First-principles data

r2SCAN ΔSCF on r2SCAN+rVV10 geometries run on bare C54-TiSi2(001), In atom (bonded to Si of the surface) of reacted InCl3 (split into In (on Si) and 3 × Cl (on Ti)), coverage 0.64 per nm² (remark: not checked against measurements; the thin slab distorts; the surface is metastable, as it has a lower form; other products may be lower) finished: core-level In 3d5/2 binding-energy shift (relative to In bonded to 3 Cl in gaseous InCl3, after adding the adsorbate-free surface's work function) = -5.00 eV, initial-state part of the In 3d5/2 shift (relative to In bonded to 3 Cl in gaseous InCl3, after adding the adsorbate-free surface's work function) = -2.41 eV, final-state (screening) part of the In 3d5/2 shift (relative to In bonded to 3 Cl in gaseous InCl3, after adding the adsorbate-free surface's work function) = -2.59 eV
HSE06 ΔSCF on r2SCAN+rVV10 geometries run on OH-terminated bixbyite In2O3(111) with a bridging OH density of 3.4 nm⁻², surface In atom (bonded to 5 O, and to O of the adsorbate; 1.4 Å below the adsorbate-free surface's top heavy atom; one of 2 alike) beside the adsorbed product of the step OH* + HCOOH → O2CH* + H2O, surface coverage 0.56 nm⁻² (remark: the product may have lower forms) finished: core-level In 3d5/2 binding-energy shift (relative to the substrate's own line) = 0.14 eV
PBEsol ΔSCF on r2SCAN+rVV10 geometries run on InP(110) (clean surface), surface In atom (bonded to 3 P, and to O of the adsorbate; 0.5 Å below the adsorbate-free surface's top heavy atom) beside intact adsorbed HCOOH, surface coverage 0.68 nm⁻² (remark: its lab check passed, but had no case like this) finished: core-level In 3d5/2 binding-energy shift (relative to the substrate's own line) = 0.13 eV
PBEsol ΔSCF on r2SCAN+rVV10 geometries run on (2×1)-reconstructed Si(100) surface with each dimer atom capped by one Br, In atom (in C2H6In; bonded to 2 C, and to Br of the surface) of reacted InMe3 (split into C2H6BrIn (with Br from the slab, with no bond to the surface) and CH3 (on Si)), surface coverage 0.85 nm⁻² (remark: not checked against measurements; other products may be lower) finished: core-level In 3d5/2 binding-energy shift (relative to In bonded to 3 C in gaseous InMe3) = -0.72 eV